r2SCAN run on Ag2ZnSiSe2S2 [Pc, No. 7] finished: highest Gamma-point phonon wavenumber of the calculated cell = 499.4 1/cm, mixing energy relative to Ag2ZnSiS4 and Ag2ZnSiSe4 in the Pmn21 structure = 1.742 meV/atom